Simulation summary

Compound; Space group; System; Method; Remark; Result
ordered CdSn0.5Si0.5As2(110) slab; I-4, no. 82; CdSiAs2-terminated, with As beneath and, on the other side, As-terminated, with CdSn beneath; r2SCAN+rVV10; -; "average surface energy 0.73 J/m^2; mean tensile surface stress averaged over in-plane directions 0.8 N/m"
RbGe3As3; Pnma; self-trapped electron; r2SCAN+rVV10; no self-trapped carrier was found; energy gain upon self-trapping 0.00 eV